Calculated properties

Task: estimate the binary-encounter-Bethe (BEB) theory on G0W0 levels//ωB97X-D3(BJ) result for gaseous Ga(PH3) (name: (phosphine)gallium) (remark: not checked against measurements).
Answer: electron-impact total ionization cross section (TICS) at 8 eV 1.14 Å², electron-impact total ionization cross section (TICS) at 10 eV 1.97 Å², electron-impact total ionization cross section (TICS) at 12 eV 2.87 Å², electron-impact total ionization cross section (TICS) at 15 eV 4.20 Å², electron-impact total ionization cross section (TICS) at 20 eV 6.34 Å² and electron-impact total ionization cross section (TICS) at 30 eV 8.71 Å²

Q: What does binary-encounter-Bethe (BEB) theory on Hartree-Fock orbitals with an ωB97M-V threshold give for gaseous La(NH2)(NEtMe)2 (name: amidobis(ethylmethylamido)lanthanum) (remark: not checked against measurements)?
A: The electron-impact total ionization cross section (TICS) at 8 eV is 0.211 Å², the electron-impact total ionization cross section (TICS) at 10 eV is 1.07 Å², the electron-impact total ionization cross section (TICS) at 12 eV is 2.36 Å², the electron-impact total ionization cross section (TICS) at 15 eV is 5.09 Å², the electron-impact total ionization cross section (TICS) at 20 eV is 11.1 Å² and the electron-impact total ionization cross section (TICS) at 30 eV is 20.0 Å².

Task: estimate the binary-encounter-Bethe (BEB) theory on G0W0 levels//ωB97X-D3(BJ) result for gaseous Co(allyl)(CO)3 (name: (allyl)tricarbonylcobalt) (remark: not checked against measurements).
Answer: electron-impact total ionization cross section (TICS) at 8 eV 0.0270 Å², electron-impact total ionization cross section (TICS) at 10 eV 0.442 Å², electron-impact total ionization cross section (TICS) at 12 eV 1.12 Å², electron-impact total ionization cross section (TICS) at 15 eV 2.38 Å², electron-impact total ionization cross section (TICS) at 20 eV 6.02 Å² and electron-impact total ionization cross section (TICS) at 30 eV 12.3 Å²